Simulation summary

Q: What does GGA-PBEsol give for AgIn2 in R-3m?
A: The calculated VBM–CBM gap is 0.00 eV.
As measured, AgIn2 (C16, I4/mcm) has a band gap of 0 eV (a metal, no gap).

Task: estimate the HSE result for Y2ZnGa3 in P3m1.
Answer: calculated VBM–CBM gap 0.00 eV

Task: estimate the HSE result for Co3N in P6322 (-0.75% uniaxial strain along [0001]).
Answer: calculated VBM–CBM gap 0.00 eV

Task: estimate the r²SCAN+D3(BJ) result for ramsdellite TiO2 in Pnma (-1.2% biaxial strain in the (100) plane).
Answer: calculated VBM–CBM gap 2.99 eV
When unstrained TiO2 (phase not stated) is measured, the band gap is 3.2 eV (pure).